First-principles data

| Compound | Case | Theory | Remark | ΔBE(Zn 2p) relative to the Zn mean in the defect-free film [eV] |
|---|---|---|---|---|
| gallium zinc oxide (amorphous, 1 Ga per 1 Zn) | Zn atom (neighbours O at 1.87, 1.92, 2.02 and 2.08 Å; nearest metal Zn at 2.69 Å; 2.59 Å from the defect) at interstitial H (charge +1; as a hydroxyl; nearest metals Zn at 2.3 Å, Zn at 2.4 Å, Zn at 2.4 Å, Zn at 2.6 Å and Ga at 3.6 Å) | r²SCAN ΔSCF | not checked against measurements; a learned potential made the glass; without the cell's charged background, about 0.2 eV higher per unit of positive charge | 0.02 |